compound, space group, system, functional, calculated gap at face [eV]
In₂AlP₃ (116) surface, I-4m2, "outermost layer In₂AlP₃, subsurface In₂AlP₃", DFT (r2SCAN), 1.47
Al2SiTe, I-42d, "(110) surface, ending in Al over SiTe", r2SCAN+rVV10, 0.85
BaV₃O₈ (001) surface, P2₁/m, "outermost layer O, subsurface Ba", r2SCAN+U, 1.59
LaCuZr₂N₄ (100) surface, Cmcm, "outermost layer LaCuZr₂N₄, subsurface LaCuZr₂N₄", DFT (r2SCAN), 0.33
zavaritskite (BiOF), P4/nmm, "(101) surface, ending in F over O", DFT (r2SCAN), 3.58
stannite-type Cu₂ZnSnS₄ (001) surface, -, "outermost layer half a plane of Cu, subsurface 2 S", DFT (r2SCAN), 0.33
FeVMoO7, P-1, "(101) surface, ending in O (out of FeO2) over Mo, 2 O, O, FeO (out of FeO2) and 2 O", r2SCAN+U, 2.14
orthorhombic Sb₂Se₃ (101) surface, Pnma, "outermost layer Se, subsurface Se", r2SCAN+rVV10, 0.99